Computed values

* Bi2SnSb2Te7 [P3m1, no. 156], +2.4% biaxial strain in the (0001) plane, other dimensions held: rev-vdW-DF2 strain energy 10.31 meV/atom, average in-plane stress (σxx + σyy)/2 (tensile > 0) 1.961 GPa
* GaAl5P6 [P3m1]: DFT (PBEsol) ΔHf -0.54 eV atom⁻¹